| Formula | Symmetry | Case | Theory | Result |
|---|---|---|---|---|
| CuAl2-type Ta$_{2}$Ni | I4/mcm | bismuth at the tantalum position (Bi$_{Ta}$), 1 in 16 | r²SCAN+SOC | DOS within ~0.4 eV of E$_{F}$ 0.809 states/eV per atom |
| BaIn4Ga3 | P4/mmm | neutral In vacancy, 32-atom cell | DFT (r2SCAN) | DOS within ~0.4 eV of E$_{F}$ 0.303 states/eV per atom |
| Mn$_{3}$Co$_{2}$Pt$_{3}$Ni$_{4}$ | P4mm | silver at the nickel position (Ag$_{Ni}$) (next to 4 Mn, 4 Ni and 4 Pt), 25% Ag | WC | DOS within ~0.4 eV of E$_{F}$ 1.068 states/eV per atom; spin polarization near the Fermi level -14.14 %; cell spin magnetic moment 16.17 μB; maximum local spin moment 3.667 μB |
| BaAg$_{2}$Zn$_{2}$ | Fmmm | - | hybrid DFT (HSE06) | DOS within ~0.4 eV of E$_{F}$ 0.412 states/eV per atom |